Computed values

formula	space group	system	method	remark	result	expt.
rhombohedral In$_{6}$GaAs$_{7}$	R3m, No. 160	-	PBEsol+D3	-	mean atomic volume 27.4 Å^3/atom	-
Na2LiS3	Amm2	+1% biaxial strain in the (001) plane	PBEsol	-	theoretical E$_{g}$^dir 1.502 eV	-
L12 TiPt$_{3}$	Pm$\bar{3}$m, No. 221	-2.4% (001) biaxial strain	MEAM (force field)	without LO-TO splitting	ω$_{max}$(Γ) 320 1/cm	-
rhombohedral RuNiSi$_{4}$	R$\bar{3}$m, No. 166	at 2.5 GPa	PBE	-	density of states within about 0.2 eV of the Fermi energy 0.345 states/eV per atom	-
Cu3Au-type TiZn$_{3}$	-	-	WC	-	K$_{0}$ 117 GPa	-
inverse Heusler Mn$_{2}$CoAl	-	+2.4% (001) biaxial strain	PBEsol	doubtful	maximum local spin moment 2.524 μB; strain energy per atom 11.19 meV/atom; mean biaxial stress (tension positive) 6.610 GPa	-
cubic barium fluoride	Fm$\bar{3}$m, No. 225	at the lattice parameters of SrF$_{2}$	GW (G0W0@PBEsol)	-	theoretical band gap 10.33 eV	unstrained BaF2 (cubic fluorite, Fm-3m): band gap = 11.0 eV
Li2FeO3	Cmc21	+2% biaxial strain in the (100) plane	r2SCAN	-	maximum local spin moment 3.076 μB	-
orthorhombic ordered Si$_{0.5}$Ge$_{0.5}$	Pmma, No. 51	-2% (010) biaxial strain	GW (G0W0@PBE)	doubtful: the step to a band edge, which was taken from another method's bands, may not hold here	theoretical E$_{g}$^dir 0.671 eV	-
rhombohedral PbSi$_{3}$C$_{2}$Ge$_{2}$	R3m, No. 160	-	r²SCAN+rVV10	-	theoretical band gap 0.00 eV	-
YCd4AsO4	P4/mmm	-	SevenNet-l3i5 (machine-learned potential)	-	mean atomic volume 17.3 Å^3/atom	-
K2HF	P4/mmm	+2% biaxial strain in the (110) plane	r2SCAN	without LO-TO splitting	ω$_{max}$(Γ) 642 1/cm	-